When ordered W₀.₅Mo₀.₅Te₂ in Cm is calculated with rVV10, the formation enthalpy is -0.07 eV per atom.

We ran MACE-MPA-0+D3(BJ) (machine-learned potential) on Sr₂ZrSnO₆ (strontium zirconium tin oxide) in I4/m and found that its formation enthalpy is -3.01 eV per atom.

We ran PBE on SrSnO₃ (strontium tin oxide) in Imma and found that its formation enthalpy is -2.08 eV per atom.

When InGa₂Sb₃ (indium gallium antimonide) in I-4m2 is calculated with LDA (remark: doubtful: it includes the strain energy of another functional's geometry), the formation enthalpy is -0.10 eV per atom.

When Br1 I1 S2 Sb2 in Pmn2₁ is calculated with PBE+D3(BJ), the formation enthalpy is -0.58 eV per atom.

When intermetallic AgNiIn in I4mm is calculated with PBEsol, the formation enthalpy is 0.01 eV per atom.

When TiAl in P-6m2 is calculated with PBE (remark: doubtful: it includes the strain energy of another functional's geometry), the formation enthalpy is -0.25 eV per atom. When TiAl (P4/mmm) is measured, the formation enthalpy is -17.4 kcal/mol (298 K).

We ran PET-OMAD-S (machine-learned potential) on Ge1 Hf1 Te4 in Cmc2₁ and found that its formation enthalpy is -0.47 eV per atom.

When an ultrathin sheet of Ta₂MoReS₈ (tantalum molybdenum rhenium sulfide) in Cm (1-layer slab) is calculated with vdW-DF (remark: doubtful: it includes the strain energy of another functional's geometry), the formation enthalpy is -0.94 eV per atom.

When ScInGa₂O₆ (scandium indium gallium oxide) in R3 is calculated with SevenNet-0 (machine-learned potential), the formation enthalpy is -2.18 eV per atom.

When CuAl3 in C2/m is calculated with PET-OMAD-S (machine-learned potential), the formation enthalpy is -0.04 eV per atom.

When BaCuInH₆ (barium copper indium hydride) in F-43m is calculated with MACE-MPA-0 (machine-learned potential), the formation enthalpy is -0.10 eV per atom.

When Cd8Te3SSe4 in R3m is calculated with PET-OMat-S (machine-learned potential), the formation enthalpy is -0.55 eV per atom.

We ran PBEsol on Au₃Al₂GaTe₆ (gold aluminum gallium telluride) in Cm and found that its formation enthalpy is -0.16 eV per atom.

When SrAl₂Si₂ (strontium aluminum silicide) in P-3m1 is calculated with PBE (remark: doubtful: it includes the strain energy of another functional's geometry), the formation enthalpy is -0.30 eV per atom.

When galena (PbS) in Fm-3m is calculated with PET-MAD-S 1.6 (machine-learned potential), the formation enthalpy is -0.71 eV per atom. In the lab, it shows a formation enthalpy of -100.4 kJ/mol, or -0.5203 eV/atom (298 K).

When Ba₂SrSc₂S₆ (barium strontium scandium sulfide) in I4mm is calculated with PBE (remark: doubtful: it includes the strain energy of another functional's geometry), the formation enthalpy is -2.01 eV per atom.

When ordered PtGe₀.₅Si₀.₅ in P2₁/m is calculated with optB88-vdW (remark: doubtful: it includes the strain energy of another functional's geometry), the formation enthalpy is -0.46 eV per atom.

We ran r2SCAN on Pt3NiSi4 in Cmc21 (remark: doubtful: it includes the strain energy of another functional's geometry) and found that its formation enthalpy is -0.64 eV per atom.

We ran LAK on ferroelectric LiNbO3 in R3c (remark: doubtful: it includes the strain energy of another functional's geometry) and found that its formation enthalpy is -2.77 eV per atom. In the lab, LiNbO3 (R3c) shows a formation enthalpy of -1365.2 kJ/mol, or -2.8299 eV/atom (hexagonal, 298 K).

We ran PBE+D4 on intermetallic Mg₄AgAu₃ in Im-3m and found that its formation enthalpy is -0.44 eV per atom.

When InSi2NbO8 in I-4m2 is calculated with PBEsol, the formation enthalpy is -2.52 eV per atom.

When Bi2SeS2 in Pm is calculated with PET-OMat-S+D3(BJ) (machine-learned potential), the formation enthalpy is -0.43 eV per atom.

We ran PET-OMAD-S (machine-learned potential) on Ge2 N8 Si3 Sn1 in Pm and found that its formation enthalpy is -0.58 eV per atom.